DFT results

monoclinic AuSc31Se32S16 [C2/m]; r2SCANh; calculated E_g: 1.64 eV
orthorhombic V3Pt4 [Amm2]; DFT (r2SCAN); volumetric mass density: 15.30 g cm⁻³; E_hull (compound itself excluded from the hull): 117 meV atom⁻¹; cohesive energy of the solid: 5.78 eV/atom; density of states at the Fermi energy: 0.65 per eV per atom
cubic Rb3TaO4 [P213]; hybrid DFT (HSE06); calculated direct band gap: 5.12 eV; calculated fundamental gap including spin–orbit effects: 5.11 eV
triclinic TeSe3O [P1]; r2SCAN+D4; shear modulus G: 10 GPa; Young's modulus: 24 GPa
trigonal BaCaSc6Au8Ge8 [P3]; DFT (r2SCAN); atomic volume: 20.2 Å³ per atom
MnTi3N4 [Pm-3m]; DFT (r2SCAN); magnetization M: 0.44 μB/atom
BaTa2Se4 [Pbcn]; hybrid DFT (HSE06); calculated direct band gap: 0.94 eV; calculated fundamental gap including spin–orbit effects: 0.74 eV
NiCr2O7 [Cmcm]; r2SCAN+U+rVV10; volumetric mass density: 3.08 g cm⁻³; E_hull (compound itself excluded from the hull): 59 meV atom⁻¹
tetragonal Zn15SnGe8Si8As32 [P-4]; r2SCANh; calculated E_g: 0.00 eV
orthorhombic Ba4Sb2Te [Pbam]; r2SCAN+rVV10; atomic volume: 45.5 Å³ per atom
GeB39P40 [P-4]; r2SCAN+rVV10; shear modulus G: 149 GPa; Young's modulus: 346 GPa
orthorhombic RbGa3O5 [P212121], (100) face; DFT (r2SCAN); E_surf: 0.96 J/m²
orthorhombic tungsten silicide [Cccm]; DFT (r2SCAN); K_0: 236 GPa [expt.: WSi2 (I4/mmm): bulk modulus 222 GPa]
HfTaBi [P4/nmm]; DFT (r2SCAN); mean surface energy of the equilibrium morphology: 0.27 J/m²; Wulff area fraction of the main facet family: 82 %; flatness of the Wulff polyhedron: 8.57; elongation of the Wulff shape: 1; ECS sphericity: 0.48
triclinic Ag8PbMg16CdGa6S32 [P1], (110) face; DFT (r2SCAN) (remark: may be polar); E_surf: 0.52 J/m²
bismuthinite (bismuth trisulfide), neutral sulfur vacancy defect (VS); DFT (r2SCAN); net magnetic moment of the vacancy supercell relative to the pristine supercell: 0.00 μB
chalcopyrite copper indium ditelluride; DFT (r2SCAN); ion-clamped dielectric constant (r²SCAN): 11.76 [expt.: electronic permittivity 9.2 (298 K)]
trigonal V3OsBe8 [P3m1], interstitial hydrogen (H_i); DFT (r2SCAN); interstitial hydrogen binding energy: -0.10 eV; volume occupied by a single inserted H atom: 2.3 Å³; change in total magnetic moment of the cell on adding one H atom: 0.00 μB
monoclinic Na23Sb7S31 [C2]; DFT (r2SCAN); magnetization M: 0.00 μB/atom
orthorhombic Lu3AlC3 [Pnma]; r2SCANh; calculated E_g: 0.56 eV
hexagonal ZrPtGa [P-62m]; DFT (r2SCAN); magnetization M: 0.00 μB/atom
orthorhombic BaMg2Pt [Cmcm]; r2SCAN+rVV10; magnetization M: 0.00 μB/atom
LiB [P63/mmc]; DFT (r2SCAN); atomic volume: 10.9 Å³ per atom
monoclinic LiCu2Cd4Ga3Se10 [C2]; DFT (r2SCAN); volumetric mass density: 5.31 g cm⁻³; E_hull (compound itself excluded from the hull): 44 meV atom⁻¹; cohesive energy of the solid: 3.08 eV/atom
In3GaS6 [I41/amd], (001) surface, slab: large; the study of adsorption in HSE06+D4 (starting from r2SCAN+rVV10's structures) (remark: at this coverage); H adsorption energy (HSE06+D4): 0.94 eV
BeSiB2P4 [I-4]; DFT (r2SCAN); magnetization M: 0.00 μB/atom
tetragonal LuW2Mo [P4/nmm], (001) face; DFT (r2SCAN); WF: 2.97 eV
monoclinic Pd4Cu5Au11 [C2/m]; DFT (r2SCAN); atomic volume: 15.6 Å³ per atom
rhombohedral perovskite praseodymium orthoaluminate; DFT (PBEsol); f-electron excitation energy to the unoccupied bands in the Hubbard-I approximation: 5.6 eV
tetragonal BaTi10Tc8Ge2 [P4/mmm]; DFT (r2SCAN); shear modulus G: 54 GPa; Young's modulus: 140 GPa
trigonal KLaHf2Te2O12 [P-3]; DFT (r2SCAN); shear modulus G: 34 GPa; Young's modulus: 88 GPa
tetragonal LaSbSe [P4/nmm]; DFT (r2SCAN); atomic volume: 28.3 Å³ per atom